[DFT (r2SCAN)] Bi₃Sb₃Se₄S₂Te₃ in P1 (remark: doubtful: it includes the strain energy of another functional's geometry): excess enthalpy over a mechanical mixture of P1̄ Bi₆Se₄S₂Te₃ and P1̄ Sb₆Se₄S₂Te₃ = -1.888 meV per atom
[vdW-DF-C09] Bi₄Sb₂Se₄S₂Te₃ in P1̄ (remark: doubtful: it includes the strain energy of another functional's geometry): excess enthalpy over a mechanical mixture of P1̄ Bi₆Se₄S₂Te₃ and P1̄ Sb₆Se₄S₂Te₃ = -4.475 meV per atom